Formula; Case; Functional; Remark; Harmonic wavenumber (intensity-weighted mean) [cm-1]
hydroxylated α-cristobalite SiO2(101) (single silanols, 4.9 OH/nm²); "band of the bend of OH bonded to Si (mixed with the motion of the slab's own bonds; Si-O stretch of OH bonded to Si; the lower in wavenumber of 2 such; 2 modes per cell) at the reacting site after the step O-H* + HfCl4 → O-HfCl3* + HCl, 1.6 nm² cell"; r2SCAN+rVV10; "such values missed their lab check in r2SCAN+rVV10; the product may have lower forms; less sure, as it couples to atoms that were held"; 863